Computed values

* a-InGaZnO (In:Ga:Zn = 2:1:1), In atom (bonded to 6 O; 3.88 Å from the defect) at interstitial H (charge -1; as H on metal; nearest metals In at 1.9 Å, In at 2.0 Å, Ga at 3.2 Å, Ga at 3.3 Å and In at 3.3 Å): LAK on r²SCAN geometries (remark: such values missed their lab check, which had only other elements; a learned potential made the glass; usually not the lowest form at this charge) quadrupole coupling C_Q of ¹¹⁵In 314 MHz